Simulation summary

compound  symmetry  functional  formation energy [eV/atom]
Sr$_{2}$MgAg$_{2}$  C2/c, no. 15  r2SCAN  -0.2